Ru(acac)2(CO)2 adsorbed on Al-terminated RuAl(100) precovered with 2.5 CH3 per nm², 1.61 nm² cell, acac: acetylacetonate by rev-vdW-DF2 → net Bader charge on the adsorbate -3.35 e, work function change on adsorption 0.18 eV, highest harmonic wavenumber of the adsorbate 3079 cm-1
indium zinc oxide (amorphous, 1 In per 3 Zn), Zn atom (bonded to 5 O; 3.39 Å from the defect) at an O vacancy holding one H (charge -1; as H on metal; the missing O was bonded to 1 In and 3 Zn; nearest metals Zn at 1.9 Å, Zn at 2.0 Å, Zn at 2.1 Å, In at 2.2 Å and Zn at 3.1 Å) by r2SCAN meta-GGA (remark: such values missed their lab check; a learned potential made the glass; it may ionize in a larger cell; metals trap two of the electrons, and in HSE06 such forms are almost never as stable as charge +1) → quadrupole coupling C_Q of ⁶⁷Zn 19.9 MHz, field-gradient asymmetry η 0.77
cubic BN, vanadium replacing boron, charge 0, spin 1, about Td symmetry, nucleus: N with 4 B at 1.54 to 1.57 Å, 3.98 Å from the atom with the most spin, mean of 12 alike by PBEsol on HSE06 geometries → isotropic ¹⁴N hyperfine coupling a 0.53 MHz, axial ¹⁴N hyperfine coupling b (A∥ = a + 2b) 0.10 MHz, quadrupole coupling eQVzz/h of ¹⁴N -0.34 MHz, net spin on the atom (in its Voronoi cell) 0.001 electrons
the aqueous cleavage of the Si-Si bond of SiH2(SiH3)-SiH3 (a cluster model of silicon) by HF, 2 further explicit waters, etchant at 1 mol/L, associative path by DLPNO-CCSD(T)/CBS//B3LYP-D4 plus ωB97M-V/SMD solvation (remark: this method missed its lab check) → Gibbs energy of the reactant complex relative to the separated reactants (25 °C) 30.4 kJ/mol, Gibbs energy of the first transition state relative to the separated reactants (Si-F forms and 2 H transfers, 25 °C) 134.2 kJ/mol, Gibbs energy of the intermediate relative to the separated reactants (adduct, 25 °C) 129.1 kJ/mol, Gibbs energy of the second transition state relative to the separated reactants (Si-Si breaks and H transfer, 25 °C) 139.4 kJ/mol, Gibbs energy of the product complex relative to the separated reactants (25 °C) -45.7 kJ/mol
clean NiSi(010) (Pnma setting, b the shortest axis), surface Si atom (bonded to 4 Ni, and to C and Co of the adsorbate; 0.2 Å above the adsorbate-free surface's top heavy atom) beside intact adsorbed CoCp(CO)2, areal coverage of 0.89 per square nanometer by r2SCAN on r2SCAN+rVV10 geometries (remark: the thin slab distorts; the surface is metastable, as it has a lower form; partly dissociated, with a bond stretched by over 18%) → Bader charge of Si (ground state) 0.72 e, Bader charge of Si (with the core hole, counting its charge) -0.10 e
F dopant at the O site of amorphous Ga-Zn-O with cation ratio Ga:Zn = 5:1, on a threefold-coordinated O site with Ga (1.81, 1.92 Å) and Zn (2.02 Å) neighbors in the pristine host by HSE06 (relaxed in HSE06) (remark: a learned potential made the glass; not checked against measurements; one site in one model) → reaction energy of filling the O vacancy (negative if favourable) (from ½F2, charge 0 when empty and +1 when filled, Fermi level at the conduction band minimum) -3.68 eV, reaction energy of filling the O vacancy (negative if favourable) (from ½F2, charge +2 when empty and +1 when filled, Fermi level at the conduction band minimum) -5.12 eV
the reaction Hf(cyclo[C(CH2)CHCHCHCH])(CH3O)(MeCp)(CH3)* → Hf(CH3O)(MeCp)(CH3)* + cyclo[C(CH2)CHCHCHCH]* on Hf/N-terminated HfN(100) by rev-vdW-DF2 (remark: the saddle has no imaginary mode on a rigid slab) → Hf-C distance in the transition state (breaking bond) 3.06 Å, net Bader charge on the adsorbate in the transition state -1.47 e, zero-point correction to the forward barrier -0.07 eV
fluorine diffusion along the Σ9 (114)[1-10] symmetric tilt grain boundary in bcc W by DFT (PBEsol) (remark: the same calculation in r2SCAN missed its lab check) → energy of the substitutional F above the most stable state of F there 1.04 eV, energy of the interstitial F above the most stable state of F there 0.00 eV